Calculated properties

formula & space group & functional & remark & result \\
\hline
monoclinic Cu2SiS3 & Cc, No. 9 & r²SCAN & - & electron density of states mass 1.6 m_e; effective density of conduction states at 300 K 5e+19 per cm³; distance to the next conduction band 0.99 eV; hole mass 0.96 m_e; hole density of states mass 1.2 m_e; effective density of valence states at 300 K 3.3e+19 per cm³ \\
C14H15NO7 & P21, No. 4 & r²SCAN+rVV10 & - & volume 8.5 Å³ per atom \\
Ba2GaGe3 & Fmmm, No. 69 & r²SCAN & - & absorption of a small sphere in water (400 to 700 nm) 15 μm²/μm³; absorption of a small sphere in water (700 to 1350 nm) 11 μm²/μm³ \\
WRhPt & I4mm, No. 107 & r²SCAN & - & colour CIELAB (L*) 85; colour CIELAB (a*) 3; colour CIELAB (b*) 2; colour CIELAB (C*) 3 \\
Sr4Ir2In3 & C2/m, No. 12 & r²SCAN & - & interband ε2 (3 eV) 8.6; interband ε2 (5 eV) 4.1 \\
RbAgNpCl6 & P-31c, No. 163 & r²SCAN+U & - & band centre from the valence band top (filled shells, Np 5f) -1.51 eV; electrons per atom (filled shells, Cl 3p) 5.4; band centre from the valence band top (filled shells, Cl 3p) -2.40 eV \\
Mg2Rh9Zn & P4/mmm, No. 123 & r²SCAN & - & mean Bader charge (Mg) 1.62 e; mean Bader charge (Rh) -0.42 e; mean Bader charge (Zn) 0.56 e \\
BaPdGa2Ge & I4mm, No. 107 & r²SCAN & - & mean Bader charge (Ba) 1.24 e; mean Bader charge (Pd) -0.88 e; mean Bader charge (Ga) 0.17 e; mean Bader charge (Ge) -0.71 e \\
BaAlGeF & P4/nmm, No. 129 & r²SCAN & - & width of hyperbolic range 0.15 eV; mean interband ε2 from 800 to 2500 nm 2.1 \\
Fe2VSi & Fm-3m, No. 225 & r²SCAN & - & interband ε2 (0.5 eV) 15; interband ε2 (0.75 eV) 19; interband ε2 (1 eV) 22; interband ε2 (1.25 eV) 23; interband ε2 (1.5 eV) 25; interband ε2 (2 eV) 28 \\
Tb2BiO2 & I4/mmm & r²SCAN & metallic, and in good metals electrons carry most of the heat & bulk over shear modulus 2.09; longitudinal sound speed 3.72 km/s; transverse sound speed 2.01 km/s; mean sound speed 2.25 km/s; Debye temperature 245 K; minimum lattice thermal conductivity 0.58 W/(m K) \\
Ba2Pt4In3 & Cmce, No. 64 & r²SCAN & - & plasma frequency 3.20 eV; rms Fermi velocity 4.85 ×10⁵ m/s; resistivity times mean free path 25.1 ×10⁻¹⁶ Ω m²; lowest plasma frequency 3.07 eV; highest plasma frequency 3.43 eV; resistivity times mean free path along best axis 22.5 ×10⁻¹⁶ Ω m² \\
CaB12 & Fm-3m & r²SCAN & - & states at the Fermi level 0.013 per eV per atom \\
LaPd4Sb2 & P42/mnm & r²SCAN & - & bulk modulus 120 GPa \\
La2NiPd3Al2 & P3m1, No. 156 & r²SCAN & - & volume 20.3 Å³ per atom \\
Ti3Mo2Au & P4/mmm, No. 123 & r²SCAN & - & absorption of a small sphere in water (400 to 700 nm) 12 μm²/μm³; absorption of a small sphere in water (700 to 1350 nm) 4.3 μm²/μm³ \\